LAK ΔSCF on r2SCAN geometries run on InGaZnO4 (amorphous, quench rate = 270 K/ps), Ga atom (with a share of the trapped electrons; neighbours O at 1.89, 1.92, 2.09 and 2.28 Å; nearest metal In at 3.01 Å; 1.72 Å from the defect) at an O vacancy (charge 0; the missing O was bonded to 2 In and 1 Ga; nearest metals Ga at 1.7 Å, In at 2.0 Å, In at 2.5 Å, Zn at 2.9 Å and In at 3.0 Å) (remark: not checked against measurements; a learned potential made the glass) finished: Ga 2p XPS binding energy shift vs. the mean over Ga atoms in the defect-free film = -0.19 eV